Computed values

transition-state theory on r2SCAN+rVV10 predicts that methanethiol adsorbed on amorphous HfO2 with 6.7 OH per nm² (1.19 nm² cell) (remark: not checked against measurements; one patch of a glass that a learned potential made) has an Arrhenius activation energy of molecular desorption at 250 °C of 0.75 eV, a log10(A_des / s⁻¹) for molecular desorption at 250 °C of 16.4, a log10[k_des,mol (s⁻¹)] at 150 °C of 7.5, a log10[k_des,mol (s⁻¹)] at 250 °C of 9.2, a log10[k_des,mol (s⁻¹)] at 350 °C of 10.3 and a log10[k_des,mol (s⁻¹)] at 450 °C of 11.1.
transition-state theory on rev-vdW-DF2//r2SCAN+rVV10 gives tris(dimethylamino)silane adsorbed on Cu (111), bare (0.88 nm² surface unit cell) (remark: this method missed its lab check on desorption) an Arrhenius activation energy of molecular desorption at 250 °C of 0.68 eV, a log10[k_des,mol (s⁻¹)] at 150 °C of 10.9 and a log10[k_des,mol (s⁻¹)] at 250 °C of 12.5.
transition-state theory on rev-vdW-DF2//r2SCAN+rVV10 gives bis(ethylcyclopentadienyl)ruthenium adsorbed on a full inhibitor layer of 1,3-diisopropylimidazol-2-ylidene (bound by IiPr + H* → C9H17N2*; 0.7 per nm²) on a-SiO2 slab with 4.1 surface OH per nm² (1.45 nm² surface unit cell) (remark: not checked against measurements; one patch of a glass that a learned potential made; the slab has a lower form; with estimated vibrations) an Arrhenius activation energy of molecular desorption at 250 °C of 0.72 eV, a log10[k_des,mol (s⁻¹)] at 150 °C of 9.7, a log10[k_des,mol (s⁻¹)] at 250 °C of 11.3 and a log10[k_des,mol (s⁻¹)] at 350 °C of 12.4.
transition-state theory on optB88-vdW//r2SCAN+rVV10 predicts that dichlorobis(cyclopentadienyl)hafnium adsorbed on a-Ta2O5 slab with 4.7 surface OH per nm² (1.27 nm² surface unit cell) (remark: not checked against measurements; one patch of a glass that a learned potential made; the slab has a lower form) has an Arrhenius activation energy of molecular desorption at 250 °C of 1.48 eV, a log10[k_des,mol (s⁻¹)] at 150 °C of 0.7, a log10[k_des,mol (s⁻¹)] at 250 °C of 4.1, a log10[k_des,mol (s⁻¹)] at 350 °C of 6.3 and a log10[k_des,mol (s⁻¹)] at 450 °C of 8.0.
transition-state theory on rev-vdW-DF2//r2SCAN+rVV10 gives MoO2Br2 adsorbed on a full inhibitor layer of acetic acid (bound by AcOH + NH2* → C2H3O2* + NH3; 4.3 per nm²) on amorphous Si3N4 with surface densities of 4.3 NH2 and 4.3 NH per nm² (1.16 nm² surface unit cell) (remark: not checked against measurements; one patch of a glass that a learned potential made; the slab has a lower form; with estimated vibrations) an Arrhenius activation energy of molecular desorption at 400 °C of 0.75 eV, a log10[k_des,mol (s⁻¹)] at 250 °C of 10.5, a log10[k_des,mol (s⁻¹)] at 400 °C of 12.1 and a log10[k_des,mol (s⁻¹)] at 550 °C of 13.1.
transition-state theory on rev-vdW-DF2//r2SCAN+rVV10 predicts that tetrakis(dimethylamido)hafnium adsorbed on a full inhibitor layer of aniline (bound by aniline → C6H6N* + ½ H2; 2.0 per nm²) on W (110), bare (1.48 nm² surface unit cell) (remark: not checked against measurements; its electronic state is in doubt; with estimated vibrations) has an Arrhenius activation energy of molecular desorption at 250 °C of 0.73 eV, a log10[k_des,mol (s⁻¹)] at 150 °C of 10.4 and a log10[k_des,mol (s⁻¹)] at 250 °C of 12.0.
transition-state theory on optB88-vdW//r2SCAN+rVV10 predicts that pentakis(dimethylamido)tantalum adsorbed on Mo (110), bare (1.12 nm² surface unit cell) (remark: not checked against measurements; the adsorbed molecule has a nearly broken bond) has an Arrhenius activation energy of molecular desorption at 250 °C of 2.11 eV, a log10[k_des,mol (s⁻¹)] at 150 °C of -2.8, a log10[k_des,mol (s⁻¹)] at 250 °C of 2.0, a log10[k_des,mol (s⁻¹)] at 350 °C of 5.3 and a log10[k_des,mol (s⁻¹)] at 450 °C of 7.6.
transition-state theory on rev-vdW-DF2//r2SCAN+rVV10 gives bis(ethylcyclopentadienyl)ruthenium adsorbed on a full inhibitor layer of trimethoxy(phenyl)silane (bound by SiPh(OMe)3 → SiC8H11O2* + CH3O*; 1.1 per nm²) on bare TiN(100) (1.78 nm² cell) (remark: not checked against measurements; with estimated vibrations) an Arrhenius activation energy of molecular desorption at 250 °C of 0.70 eV, a log10[k_des,mol (s⁻¹)] at 150 °C of 9.9, a log10[k_des,mol (s⁻¹)] at 250 °C of 11.5 and a log10[k_des,mol (s⁻¹)] at 350 °C of 12.5.
transition-state theory on optB88-vdW//r2SCAN+rVV10 gives isopropoxodimethylaluminium adsorbed on a full inhibitor layer of acetic acid (bound by AcOH → C2H3O2* + ½ H2; 7.6 per nm²), less one molecule per cell, on Ru (0001), bare (1.57 nm² surface unit cell) (remark: not checked against measurements; the inhibitors move aside, over an unknown barrier; with estimated vibrations) an Arrhenius activation energy of molecular desorption at 250 °C of 0.94 eV, a log10[k_des,mol (s⁻¹)] at 150 °C of 8.4, a log10[k_des,mol (s⁻¹)] at 250 °C of 10.6 and a log10[k_des,mol (s⁻¹)] at 350 °C of 12.0.
transition-state theory on ωB97M-V//r2SCAN+rVV10 predicts that pinacolborane adsorbed on a-Al2O3 slab with 7.2 surface OH per nm² (1.11 nm² surface unit cell) (remark: not checked against measurements; includes a surface proton's move; one patch of a glass that a learned potential made; the slab has a lower form) has an Arrhenius activation energy of molecular desorption at 250 °C of 1.27 eV, a log10[k_des,mol (s⁻¹)] at 150 °C of 3.3, a log10[k_des,mol (s⁻¹)] at 250 °C of 6.2, a log10[k_des,mol (s⁻¹)] at 350 °C of 8.2 and a log10[k_des,mol (s⁻¹)] at 450 °C of 9.6.
transition-state theory on optB88-vdW//r2SCAN+rVV10 gives RuO4 adsorbed on 4H-SiC(0001) with each outermost Si atom capped by a single OH (0.98 nm² surface unit cell) (remark: not checked against measurements; an electron probably moves on adsorption; on the hexagonally stacked one of this polytype's two terraces) an Arrhenius activation energy of molecular desorption at 250 °C of 0.29 eV, a log10[k_des,mol (s⁻¹)] at 150 °C of 11.7, a log10[k_des,mol (s⁻¹)] at 250 °C of 12.4, a log10[k_des,mol (s⁻¹)] at 350 °C of 12.8 and a log10[k_des,mol (s⁻¹)] at 450 °C of 13.1.
transition-state theory on ωB97M-V//r2SCAN+rVV10 gives tetrakis(tert-butoxo)hafnium adsorbed on AlN(0001) surface terminated by NH2 on three quarters of the top Al and by NH3 on the remaining quarter (1.00 nm² surface unit cell) (remark: not checked against measurements; crowded by its periodic images; the polar slab has an unscreened field) an Arrhenius activation energy of molecular desorption at 250 °C of 1.18 eV, a log10[k_des,mol (s⁻¹)] at 150 °C of 5.3, a log10[k_des,mol (s⁻¹)] at 250 °C of 8.0, a log10[k_des,mol (s⁻¹)] at 350 °C of 9.8 and a log10[k_des,mol (s⁻¹)] at 450 °C of 11.1.
transition-state theory on optB88-vdW//r2SCAN+rVV10 gives H2O adsorbed on a full inhibitor layer of butylphosphonic acid (bound by BuPO3H2 + OH* → PC4H10O3* + H2O; 3.4 per nm²) on a-TiO2 slab with 4.1 surface OH per nm² (1.46 nm² surface unit cell) (remark: r2SCAN+rVV10 missed its lab check on layers' densities and losses; one patch of a glass that a learned potential made) an Arrhenius activation energy of molecular desorption at 250 °C of 0.60 eV, a log10[k_des,mol (s⁻¹)] at 150 °C of 8.8, a log10[k_des,mol (s⁻¹)] at 250 °C of 10.2, a log10[k_des,mol (s⁻¹)] at 350 °C of 11.1 and a log10[k_des,mol (s⁻¹)] at 450 °C of 11.7.
transition-state theory on r2SCAN+rVV10 gives bis(ethylcyclopentadienyl)ruthenium adsorbed on a full inhibitor layer of bis(dimethylamino)dimethylsilane (bound by SiMe2(NMe2)2 + H* → SiC4H12N* + C2H7N; 1.4 per nm²) on Cu2O(100) with 5.6 bridging OH per 100 Å² (model for the native oxide on copper) (1.43 nm² surface unit cell) (remark: not checked against measurements; with estimated vibrations) an Arrhenius activation energy of molecular desorption at 250 °C of 0.75 eV, a log10(A_des / s⁻¹) for molecular desorption at 250 °C of 18.2, a log10[k_des,mol (s⁻¹)] at 150 °C of 9.3, a log10[k_des,mol (s⁻¹)] at 250 °C of 11.0 and a log10[k_des,mol (s⁻¹)] at 350 °C of 12.2.
transition-state theory on optB88-vdW//r2SCAN+rVV10 predicts that MoCl5 adsorbed on a full inhibitor layer of butanethiol (bound by BuSH + OH* → C4H9S* + H2O; 5.7 per nm²) on (0001) surface of wurtzite CoO bearing 5.7 bridging OH groups per square nanometre, representing cobalt native oxide (1.40 nm² surface unit cell) (remark: not checked against measurements; this method nearly closes the oxide's gap; with estimated vibrations) has an Arrhenius activation energy of molecular desorption at 400 °C of 0.76 eV, a log10[k_des,mol (s⁻¹)] at 250 °C of 9.2, a log10[k_des,mol (s⁻¹)] at 400 °C of 10.9 and a log10[k_des,mol (s⁻¹)] at 550 °C of 11.9.